{"compound": "La3 Sr1 Te4", "space_group": "Cmmm", "method": "Ziman's formula (on r²SCAN's electron-phonon coupling, with PBEsol's spin-orbit correction)", "temperature coefficient of the phonon-limited resistivity at 300 K (r2SCAN, with any spin-orbit correction) [% per K]": 0.341}
{"compound": "H4 Li5", "space_group": "P3̄m1", "method": "r²SCAN+rVV10", "total magnetic moment per atom [Bohr magnetons per atom]": 0.00}
{"compound": "Mn1 Sb1 Ti1", "space_group": "P4/nmm", "method": "r²SCAN", "mass per unit volume [g/cm3]": 6.71, "E_hull (compound itself excluded from the hull) [meV per atom]": -25, "cohesive energy of the solid [eV per atom]": 3.88, "total density of states (TDOS) at E_F [per eV per atom]": 0.43}
{"compound": "Ga2 Sn1 Te1", "space_group": "I4̄2d", "method": "HSE06 with spin-orbit coupling where it matters, averaged at 300 K, over all directions", "direction-averaged hole mass from HSE06 [m_0]": 0.35}
{"compound": "Ta13W3", "space_group": "Amm2", "method": "r²SCAN+rVV10", "heat of formation [eV per atom]": -0.03}
{"compound": "Cd2 Mg1 Se3", "space_group": "Cc", "method": "r²SCAN", "cell volume per atom [Å^3/atom]": 27.9}
{"compound": "Cl1 Gd2 Ni2", "space_group": "P6̄m2", "system": "temperature: 300, mass of: Ni, mass: 1.0", "method": "Boltzmann equation in r²SCAN+rVV10, with Ni's mass set to 1", "remark": "without scattering by electrons or spins; metallic, and in good metals electrons carry most of the heat; the lattice part leaves out scattering by electrons, so may be too high", "b-axis lattice thermal conductivity at 300 K (BTE, r2SCAN) with the atomic mass of one element changed [W/m-K]": 2.67, "r²SCAN Boltzmann transport lattice thermal conductivity κ_lat along c at 300 K with an artificial mass for one element [W/m-K]": 0.86}
{"compound": "S2 Te1 Y2", "space_group": "P3̄m1", "method": "Boltzmann equation in r²SCAN+rVV10", "r2SCAN BTE coherent share of κ_lat at 300 K [%]": 3.00, "ratio of κ_L in the most conductive direction to that in the least conductive at 300 K (Boltzmann transport, r²SCAN)": 1.23, "r2SCAN BTE phonon thermal conductivity κ_ph in the direction of poorest heat conduction at 300 K [W/m-K]": 3.10, "average frequency-normalised phonon linewidth at 300 K (Boltzmann transport, r2SCAN) [%]": 1.90, "r²SCAN+rVV10 κ_l,avg at T = 300 K [W/m-K]": 3.33}